## gaseous Fe(CO)4(PF3), name: tetracarbonyl(trifluorophosphine)iron
r²SCAN-D4//ωB97X-D3(BJ) results
remark: not checked against measurements; the double hybrid and the other functionals disagree
vertical IE: 8.73 eV
IP_ad: 8.09 eV

## gaseous IrO4, name: iridium tetroxide
CCSD(T)//ωB97X-D3(BJ) results
remark: not checked against measurements; a large triples correction; this method's vertical and adiabatic electronic energies are in an impossible order, so at least one is poor
vertical IE: 9.61 eV
IP_ad: 9.75 eV

## gaseous Ti(C5Me5)H3, name: trihydrido(pentamethylcyclopentadienyl)titanium
B2GP-PLYP-D3(BJ)//ωB97X-D3(BJ) results
remark: not checked against measurements
vertical IE: 8.53 eV
adiabatic IP (cation undergoes rearrangement): 7.33 eV
vertical first electron affinity: 0.32 eV
AEA: 0.78 eV
anion VDE: 0.99 eV

## gaseous NbCl5(py), name: pentachloro(pyridine)niobium
B2GP-PLYP-D3(BJ)//ωB97X-D3(BJ) results
remark: not checked against measurements
vertical IE: 10.36 eV
IP_ad: 9.35 eV
vertical first electron affinity: 2.28 eV
AEA: 2.69 eV
anion VDE: 2.88 eV

## gaseous VCl3(OtBu), name: (tert-butoxo)trichlorovanadium
B2GP-PLYP-D3(BJ)//ωB97X-D3(BJ) results
remark: not checked against measurements
vertical IE: 7.60 eV
IP_ad: 7.41 eV
vertical first electron affinity: 2.27 eV
AEA: 2.92 eV
anion VDE: 3.36 eV

## gaseous LaCl2(OEt), name: dichloro(ethoxo)lanthanum
CCSD(T)//ωB97X-D3(BJ) results
remark: not checked against measurements
vertical IE: 10.25 eV
IP_ad: 9.40 eV
vertical first electron affinity: 0.98 eV
AEA: 1.07 eV
anion VDE: 1.20 eV

## gaseous YCl3(thf), name: trichloro(tetrahydrofuran)yttrium
ωB97M-V//ωB97X-D3(BJ) results
remark: not checked against measurements
vertical IE: 10.73 eV
IP_ad: 9.69 eV
AEA: 0.29 eV
anion VDE: 1.02 eV

## gaseous TiCl4(thf), name: tetrachloro(tetrahydrofuran)titanium
PBE0-D3(BJ)//ωB97X-D3(BJ) results
remark: not checked against measurements
vertical IE: 10.12 eV
IP_ad: 9.30 eV
vertical first electron affinity: 2.03 eV
AEA: 2.55 eV
anion VDE: 2.96 eV